First-principles data

compound, symmetry, system, theory, result
rhombohedral NaTi2SbO6, "R3, no. 146", -, "r2SCAN with the gap of HSE06, with independent particles", k_film(193 nm) 1.59; real part of the film's complex refractive index at 193 nm 2.29
rhombohedral Cs3Rb6Tl3Re12Te29Se, "R3, no. 146", -, r2SCAN+rVV10, "lattice thermal conductivity along the c axis at 300 K (BTE, r2SCAN) 0.18 W m-1 K-1; r2SCAN BTE mean free path Λ_50 at 50% thermal conductivity accumulation at 300 K 23.9 nm; τ_4ph⁻¹/τ_tot⁻¹ for heat-carrying modes (r2SCAN-BTE, T = 300 K) 16.0 %"
cubic RbAsCl6, "F-43m, no. 216", -, DD-RSH-CAM with spin-orbit coupling, calculated DD-RSH-CAM minimum direct gap minus fundamental gap 0.00 eV
Y4CoSc3W4O24, Cc, -, r2SCAN+rVV10, formation energy from the elements -3.13 eV atom⁻¹
orthorhombic BeGaAsTe (110), "Pna2_1, no. 33", -, r2SCAN+rVV10, E_surf 0.55 J m⁻²
triclinic TaV2O6, "P1, no. 1", -, r2SCAN+U, compression modulus 157 GPa
tetragonal Ba4NiO5, "P4/nmm, no. 129", -, r2SCAN+U, formation energy from the elements -2.51 eV atom⁻¹
triclinic AgAu3O6, "P1, no. 1", -, r2SCAN meta-GGA, shear modulus μ 43 GPa; E-modulus 112 GPa
hexagonal AgTaS2, "P6_3/mmc, no. 194", -, r2SCAN+rVV10, density ρ 7.85 g cm⁻³; decomposition energy ΔE_d (compound minus competing phases) 18 meV per atom; cohesive energy 5.28 eV atom⁻¹; electronic DOS g(E_F) 0.14 per eV per atom
GdWN3, Pna21, -, HSE06 hybrid DFT, calculated band gap E_g 2.01 eV
orthorhombic ordered SnTe0.2S0.8, "Cmc2_1, no. 36", "temperature: 600, bands: hse06, carriers: holes, doping: 19", phonons at Γ and the response to a field (r2SCAN), DC dielectric constant specified in the AMSET settings 22.2; effective phonon energy for polar optical scattering 26 meV
orthorhombic RaAg2GeO4, "I222, no. 23", -, r2SCAN meta-GGA, atomic volume 16.0 Å³/atom
orthorhombic FeO, "Ama2, no. 40", "double counting: following, bands: pbesol, kelvin: 600, wavelength: 633", PBEsol+DMFT at 600 K with no U on the anions, "energy gap of the paramagnetic state in the DFT+DMFT calculation of optical properties 0.3 eV; R(633 nm) from DMFT 13 %; optical absorption coefficient α at λ = 633 nm (DMFT) 2.2 per μm; photon energy at which an insulator's DMFT absorption coefficient reaches 5 μm⁻¹ 2.8 eV; α_sol (200 nm film, DMFT) 30 %"
cubic PtSe2, "Fd-3m, no. 227", temperature: 100, Boltzmann equation in r2SCAN, "BTE-calculated mean phonon thermal conductivity κ_ph at 100 K using the r²SCAN functional 97.38 W m-1 K-1; κ_lat along the lowest-conductivity axis (T = 100 K, BTE, r²SCAN) 97.38 W m-1 K-1; ratio of largest to smallest principal lattice thermal conductivity at 100 K from the phonon Boltzmann equation at the r²SCAN level 1.00; mean relative phonon linewidth at 100 K (BTE, r2SCAN) 0.05 %; wave-like tunneling fraction of the lattice thermal conductivity at 100 K from the Boltzmann transport equation with r2SCAN 0.53 %"
orthorhombic In4TeSe2, "Pnnm, no. 58", -, r2SCAN+rVV10, formation energy from the elements -0.48 eV atom⁻¹
rhombohedral ordered Cs0.75Li0.25F, "R-3c, no. 167", -, HSE06 hybrid DFT, calculated band gap E_g 7.26 eV